First-principles data

Compound & System & Functional & Remark & Result \\
\hline
wurtzite Al₀.₇₅Sc₀.₂₅N doped with 16.7% Ga on the cation sites & (0001)-oriented film at -2% biaxial strain, single Al₂₈Sc₁₂Ga₈N₄₈ special quasirandom structure, monodomain & DFT-r2SCAN & not checked against measurements & piezoelectric constant e33 1.40 C/m2; piezoelectric constant e31 -0.72 C/m2; piezoelectric constant e15 -0.41 C/m2; piezoelectric modulus e31,f of a laterally clamped film -1.30 C/m2 \\
wurtzite GaN doped with 33.3% Y on the cation sites & (0001)-oriented film at 0% biaxial strain, single Ga₃₂Y₁₆N₄₈ special quasirandom structure, monodomain & DFT-PBEsol & not checked against measurements & piezoelectric constant e33 1.91 C/m2; piezoelectric constant e31 -0.68 C/m2; piezoelectric constant e15 -0.36 C/m2; piezoelectric modulus e31,f of a laterally clamped film -1.76 C/m2 \\
polar orthorhombic (Pca21) HfO₂ with La on 6.25% of the cation sites and Ta on 6.25% of the cation sites & coherently strained (001) film, -2% biaxial, disorder represented by one Hf₂₈La₂Ta₂O₆₄ quasirandom cell, single ferroelectric domain, 1-axis long, 3-axis parallel to the fluorite-referenced polarization & r2SCAN+rVV10 & not checked against measurements & piezoelectric constant e33 -1.00 C/m2; piezoelectric constant e31 -1.03 C/m2; piezoelectric constant e32 -1.37 C/m2; piezoelectric constant e15 -0.03 C/m2; piezoelectric constant e24 0.86 C/m2 \\
wurtzite AlN doped with 33.3% Gd on the cation sites & (0001)-oriented film at -1% biaxial strain, single Al₃₂Gd₁₆N₄₈ special quasirandom structure, monodomain & r2SCAN+rVV10 & not checked against measurements & piezoelectric constant e33 1.58 C/m2; piezoelectric constant e31 -0.83 C/m2; piezoelectric constant e15 -0.56 C/m2; piezoelectric modulus e31,f of a laterally clamped film -1.61 C/m2 \\
polar orthorhombic (Pca21) ZrO₂ with Gd on 6.25% of the cation sites and F on 3.12% of the anion sites & no applied stress, random alloy modelled by one Zr₃₀Gd₂O₆₂F₂ SQS, single-domain, axis convention: 1 the longest axis, 3 parallel to P on the fluorite-referenced branch & DFT-HSE06 & not checked against measurements & piezoelectric constant e33 -1.32 C/m2; piezoelectric constant e31 -1.93 C/m2; piezoelectric constant e32 -1.65 C/m2; piezoelectric constant e15 -0.31 C/m2; piezoelectric constant e24 0.67 C/m2 \\
Mg-doped, O-deficient Pca2_1 Hf₀.₅Zr₀.₅O₂ with Mg on 3.12% of cation sites and O vacancies on 1.56% (charge-compensating) plus 3.12% (uncompensated) of the O sites & no applied stress, random alloy modelled by one Zr₁₆Hf₁₅MgO₆₁ SQS, single-domain, axis convention: 1 the longest axis, 3 parallel to P on the fluorite-referenced branch & DFT-HSE06 & not checked against measurements & piezoelectric constant e33 -1.02 C/m2; piezoelectric constant e31 -0.93 C/m2; piezoelectric constant e32 -1.05 C/m2; piezoelectric constant e15 -0.02 C/m2; piezoelectric constant e24 0.85 C/m2 \\
HfO₂ (polar orthorhombic, Pca2_1) co-doped with Gd on 12.5% and Ti on 6.25% of cation sites, with charge-compensating vacancies on 3.12% of the O sublattice & no applied stress, random alloy modelled by one Hf₂₆Gd₄Ti₂O₆₂ SQS, single-domain, axis convention: 1 the longest axis, 3 parallel to P on the fluorite-referenced branch & DFT-r2SCAN & not checked against measurements; the polar phase is strongly distorted & piezoelectric constant e33 -0.63 C/m2; piezoelectric constant e31 -0.82 C/m2; piezoelectric constant e32 -0.60 C/m2; piezoelectric constant e15 0.01 C/m2; piezoelectric constant e24 0.66 C/m2 \\
Mg-Nb co-doped wurtzite GaN with 33.3% Mg and 16.7% Nb on the cation sites & stress-free, Ga₂₄Mg₁₆Nb₈N₄₈ SQS supercell, one configuration, monodomain & DFT-r2SCAN & not checked against measurements & piezoelectric constant e33 1.63 C/m2; piezoelectric constant e31 -0.38 C/m2; piezoelectric constant e15 -0.17 C/m2; piezoelectric modulus e31,f of a laterally clamped film -1.15 C/m2 \\
polar Pca2₁ phase of ZrO₂ with 6.25 cat.% Yb and compensating vacancies on 1.56% of O sites & no applied stress, random alloy modelled by one Zr₃₀Yb₂O₆₃ SQS, single-domain, axis convention: 1 the longest axis, 3 parallel to P on the fluorite-referenced branch & DFT-r2SCAN & not checked against measurements & piezoelectric constant e33 -1.25 C/m2; piezoelectric constant e31 -1.48 C/m2; piezoelectric constant e32 -1.71 C/m2; piezoelectric constant e15 -0.22 C/m2; piezoelectric constant e24 0.71 C/m2 \\
polar orthorhombic (Pca21) Hf0.5Zr0.5O2 with Er on 12.5% of the cation sites and compensating vacancies on 3.12% of the O sites & stress-free, one quasi-random Hf14Zr14Er4O62 cell, single domain, axis 1 the long one and 3 along the polarization as counted from fluorite & DFT-HSE06 & not checked against measurements; functionals disagree widely & piezoelectric constant e33 -0.44 C/m2 \\
wurtzite GaN doped with 16.7% Yb on the cation sites & stress-free, Ga₄₀Yb₈N₄₈ SQS supercell, one configuration, monodomain & DFT-PBEsol & not checked against measurements & piezoelectric constant e33 1.27 C/m2; piezoelectric constant e31 -0.52 C/m2; piezoelectric constant e15 -0.30 C/m2; piezoelectric modulus e31,f of a laterally clamped film -1.03 C/m2 \\
wurtzite AlN doped with 50% In on the cation sites & stress-free, Al₂₄In₂₄N₄₈ SQS supercell, one configuration, monodomain & DFT-r2SCAN & not checked against measurements & piezoelectric constant e33 1.27 C/m2; piezoelectric constant e31 -0.57 C/m2; piezoelectric constant e15 -0.38 C/m2; piezoelectric modulus e31,f of a laterally clamped film -0.99 C/m2 \\
polar orthorhombic (Pca21) Hf₀.₅Zr₀.₅O₂ with Gd on 6.25% of the cation sites and Ta on 6.25% of the cation sites & no applied stress, random alloy modelled by one Hf₁₄Zr₁₄Gd₂Ta₂O₆₄ SQS, single-domain, axis convention: 1 the longest axis, 3 parallel to P on the fluorite-referenced branch & r2SCAN+rVV10 & not checked against measurements & piezoelectric constant e33 -1.60 C/m2; piezoelectric constant e31 -1.73 C/m2; piezoelectric constant e32 -1.67 C/m2; piezoelectric constant e15 -0.24 C/m2; piezoelectric constant e24 0.72 C/m2 \\
wurtzite GaN with Zn on 16.7% of the cation sites and Nb on 8.33% of the cation sites & stress-free, one quasi-random Ga36Zn8Nb4N48 cell, single domain & DFT (LDA) & not checked against measurements & piezoelectric constant e33 0.98 C/m2; piezoelectric constant e31 -0.40 C/m2; piezoelectric constant e15 -0.26 C/m2; piezoelectric modulus e31,f of a laterally clamped film -0.71 C/m2 \\
polar Pca2₁ phase of ZrO₂ with 12.5 cat.% Gd and compensating vacancies on 3.12% of O sites & no applied stress, random alloy modelled by one Zr₂₈Gd₄O₆₂ SQS, single-domain, axis convention: 1 the longest axis, 3 parallel to P on the fluorite-referenced branch & DFT-r2SCAN & not checked against measurements; a more distorted form of the stress-free polar phase is lower & piezoelectric constant e33 -0.91 C/m2; piezoelectric constant e31 -0.57 C/m2; piezoelectric constant e32 -1.14 C/m2; piezoelectric constant e15 -0.02 C/m2; piezoelectric constant e24 0.81 C/m2 \\
wurtzite ZnO doped with 25% Cd on the cation sites & (0001)-oriented film at +3% biaxial strain, single Zn₃₆Cd₁₂O₄₈ special quasirandom structure, monodomain & r2SCAN+rVV10 & not checked against measurements & piezoelectric constant e33 2.03 C/m2; piezoelectric constant e31 -0.48 C/m2; piezoelectric constant e15 -0.41 C/m2; piezoelectric modulus e31,f of a laterally clamped film -2.14 C/m2 \\
wurtzite GaN with Ge on 12.5% of the cation sites and compensating vacancies on 4.17% of the cation sites & stress-free, one quasi-random Ga40Ge6N48 cell, single domain & DFT-HSE06 & not checked against measurements & piezoelectric constant e33 0.79 C/m2; piezoelectric constant e31 -0.37 C/m2; piezoelectric constant e15 -0.29 C/m2; piezoelectric modulus e31,f of a laterally clamped film -0.56 C/m2 \\
Ga-Lu co-doped wurtzite AlN with 8.33% Ga and 8.33% Lu on the cation sites & stress-free, Al₄₀Ga₄Lu₄N₄₈ SQS supercell, one configuration, monodomain & r2SCAN+rVV10 & not checked against measurements & piezoelectric constant e33 1.55 C/m2; piezoelectric constant e31 -0.59 C/m2; piezoelectric constant e15 -0.33 C/m2; piezoelectric modulus e31,f of a laterally clamped film -1.11 C/m2 \\
wurtzite Al₀.₆₇Sc₀.₃₃N doped with 8.33% B on the cation sites & (0001)-oriented film at +3% biaxial strain, single Al₂₈Sc₁₆B₄N₄₈ special quasirandom structure, monodomain & r2SCAN+rVV10 & not checked against measurements; functionals disagree widely & piezoelectric constant e33 3.42 C/m2 \\
HfO₂:Te (Pca2₁, Te on 6.25% of cation sites) & no applied stress, random alloy modelled by one Hf₃₀Te₂O₆₄ SQS, single-domain, axis convention: 1 the longest axis, 3 parallel to P on the fluorite-referenced branch & r2SCAN+rVV10 & not checked against measurements & piezoelectric constant e33 -1.04 C/m2; piezoelectric constant e31 -1.59 C/m2; piezoelectric constant e32 -1.23 C/m2; piezoelectric constant e15 -0.26 C/m2; piezoelectric constant e24 0.62 C/m2 \\
polar orthorhombic (Pca21) ZrO2 with N on 3.12% of the anion sites and compensating vacancies on 1.56% of the O sites & (001) film at +2% biaxial strain, Zr32O61N2 cell, single domain, axis 1 the long one and 3 along the polarization as counted from fluorite & DFT-PBEsol & not checked against measurements & piezoelectric constant e33 -1.81 C/m2; piezoelectric constant e31 -2.48 C/m2; piezoelectric constant e32 -1.84 C/m2; piezoelectric constant e15 -0.48 C/m2; piezoelectric constant e24 0.59 C/m2 \\
HfO₂:Ti (Pca2₁, Ti on 6.25% of cation sites) & coherently strained (001) film, +2% biaxial, disorder represented by one Hf₃₀Ti₂O₆₄ quasirandom cell, single ferroelectric domain, 1-axis long, 3-axis parallel to the fluorite-referenced polarization & DFT-r2SCAN & not checked against measurements & piezoelectric constant e33 -2.28 C/m2; piezoelectric constant e31 -4.40 C/m2; piezoelectric constant e32 -2.27 C/m2; piezoelectric constant e15 -0.91 C/m2; piezoelectric constant e24 0.37 C/m2 \\
wurtzite Al₀.₇₅Sc₀.₂₅N doped with Zr (6.25% of cation sites), charge-compensated by cation vacancies (2.08% of cation sites) & (0001)-oriented film at -1% biaxial strain, single Al₃₂Sc₁₂Zr₃N₄₈ special quasirandom structure, monodomain & DFT-r2SCAN & not checked against measurements & piezoelectric constant e33 2.45 C/m2; piezoelectric constant e31 -0.68 C/m2; piezoelectric constant e15 -0.27 C/m2; piezoelectric modulus e31,f of a laterally clamped film -2.01 C/m2 \\
ZrO₂ (polar orthorhombic, Pca2_1) co-doped with Al on 6.25% and Si on 3.12% of cation sites, with charge-compensating vacancies on 1.56% of the O sublattice & no applied stress, random alloy modelled by one Zr₂₉Al₂SiO₆₃ SQS, single-domain, axis convention: 1 the longest axis, 3 parallel to P on the fluorite-referenced branch & DFT-PBEsol & not checked against measurements; the polar phase is strongly distorted & piezoelectric constant e33 -1.40 C/m2; piezoelectric constant e31 -1.07 C/m2; piezoelectric constant e32 -1.68 C/m2; piezoelectric constant e15 -0.29 C/m2; piezoelectric constant e24 0.97 C/m2 \\
layered La-doped Pca2₁ ZrO₂, La on 6.25% of cation sites filling adjacent cation planes ⊥ b in turn, with compensating vacancies on 1.56% of O sites & fully relaxed (zero stress), Zr₃₀La₂O₆₃ supercell, single ferroelectric domain, Voigt axes 1 ∥ long lattice vector and 3 ∥ P counted from fluorite & DFT (LDA) & not checked against measurements & piezoelectric constant e33 -2.08 C/m2; piezoelectric constant e31 -1.23 C/m2; piezoelectric constant e32 -1.48 C/m2; piezoelectric constant e15 -0.25 C/m2; piezoelectric constant e24 0.80 C/m2 \\
polar orthorhombic (Pca21) ZrO₂ with La on 6.25% of the cation sites and Ta on 6.25% of the cation sites & coherently strained (001) film, 0% biaxial, disorder represented by one Zr₂₈La₂Ta₂O₆₄ quasirandom cell, single ferroelectric domain, 1-axis long, 3-axis parallel to the fluorite-referenced polarization & r2SCAN+rVV10 & not checked against measurements & piezoelectric constant e33 -1.89 C/m2; piezoelectric constant e31 -1.95 C/m2; piezoelectric constant e32 -1.85 C/m2; piezoelectric constant e15 -0.27 C/m2; piezoelectric constant e24 0.78 C/m2 \\
polar Pca2₁ phase of HfO₂ with 3.12 cat.% Mg and compensating vacancies on 1.56% of O sites & coherently strained (001) film, +1% biaxial, disorder represented by one Hf₃₁MgO₆₃ quasirandom cell, single ferroelectric domain, 1-axis long, 3-axis parallel to the fluorite-referenced polarization & DFT (LDA) & not checked against measurements & piezoelectric constant e33 -1.61 C/m2; piezoelectric constant e31 -1.56 C/m2; piezoelectric constant e32 -1.40 C/m2; piezoelectric constant e15 -0.28 C/m2; piezoelectric constant e24 0.60 C/m2 \\
polar orthorhombic (Pca21) Hf0.5Zr0.5O2 with Ba on 6.25% of the cation sites and compensating vacancies on 3.12% of the O sites & (001) film at -2% biaxial strain, one quasi-random Hf15Zr15Ba2O62 cell, single domain, axis 1 the long one and 3 along the polarization as counted from fluorite & r2SCAN+rVV10 & not checked against measurements; functionals disagree widely & piezoelectric constant e33 -1.04 C/m2 \\
Mg-Si co-doped wurtzite GaN with 12.5% Mg and 12.5% Si on the cation sites & stress-free, Ga₃₆Mg₆Si₆N₄₈ SQS supercell, one configuration, monodomain & DFT-PBEsol & not checked against measurements & piezoelectric constant e33 0.86 C/m2; piezoelectric constant e31 -0.44 C/m2; piezoelectric constant e15 -0.30 C/m2; piezoelectric modulus e31,f of a laterally clamped film -0.67 C/m2 \\
wurtzite GaN with Gd on 8.33% of the cation sites & (0001) film at -1% biaxial strain, one quasi-random Ga44Gd4N48 cell, single domain & r2SCAN+rVV10 & not checked against measurements & piezoelectric constant e33 0.88 C/m2; piezoelectric constant e31 -0.57 C/m2; piezoelectric constant e15 -0.38 C/m2; piezoelectric modulus e31,f of a laterally clamped film -0.86 C/m2 \\
La-doped, O-deficient Pca2_1 Hf₀.₅Zr₀.₅O₂ with La on 6.25% of cation sites and O vacancies on 1.56% (charge-compensating) plus 3.12% (uncompensated) of the O sites & no applied stress, random alloy modelled by one Hf₁₅Zr₁₅La₂O₆₁ SQS, single-domain, axis convention: 1 the longest axis, 3 parallel to P on the fluorite-referenced branch & r2SCAN+rVV10 & not checked against measurements & piezoelectric constant e33 -1.71 C/m2; piezoelectric constant e31 -1.42 C/m2; piezoelectric constant e32 -1.67 C/m2; piezoelectric constant e15 -0.28 C/m2; piezoelectric constant e24 0.54 C/m2 \\
polar Pca2₁ phase of Hf₀.₅Zr₀.₅O₂ with 3.12 cat.% Ca and compensating vacancies on 1.56% of O sites & coherently strained (001) film, +1% biaxial, disorder represented by one Zr₁₆Hf₁₅CaO₆₃ quasirandom cell, single ferroelectric domain, 1-axis long, 3-axis parallel to the fluorite-referenced polarization & DFT (LDA) & not checked against measurements & piezoelectric constant e33 -1.73 C/m2; piezoelectric constant e31 -1.33 C/m2; piezoelectric constant e32 -1.53 C/m2; piezoelectric constant e15 -0.23 C/m2; piezoelectric constant e24 0.64 C/m2 \\